DFT results

Calculations on La2MnPdO6 in No. 148 with DFT-HSE06 yield a computed band gap of 1.67 eV.
Calculations on Cs2PdSe2 in No. 72 with DFT-HSE06 yield a computed band gap of 0.00 eV.